At the r2SCAN level, Sc2GeO5 (space group Amm2) shows a static dielectric constant of 21.
At the r2SCANh level, Ba2PrSbO6 (space group R-3, no. 148) shows a static dielectric constant of 22. Experimentally, Ba2PrSbO6 (Fm-3m) has a static permittivity of 14.21 (at 1 MHz).
At the r2SCANh level, beta-Mg3As2 shows a static dielectric constant of 22.
According to HSE06, Li7NbO6 (space group R3, no. 146) has a static dielectric constant of 14.
According to HSEsol, Na4SnO3 (space group Cc, no. 9) has a static dielectric constant of 8.
According to r2SCAN+rVV10, Cs2HgGeTe4 (space group I-42m, no. 121) has a static dielectric constant of 10.
According to r2SCANh, Al2SbP (space group I-42d) has a static dielectric constant of 10.
At the HSE06 level, Sc3AlO6 (space group R-3, no. 148) shows a static dielectric constant of 13.
According to r2SCANh, CaIn2O4 (space group Pnma, no. 62) has a static dielectric constant of 18.
At the r2SCANh level, AlGeO3 (space group P-31m, no. 162) shows a static dielectric constant of 8.
At the r2SCAN+U, with HSE06's ε∞ level, Ca2FeAlO5 (space group Ima2, no. 46) shows a static dielectric constant of 16.
According to r2SCAN, with HSE06's ε∞, Ba3IrO6 (space group C2/m, no. 12) has a static dielectric constant of 20.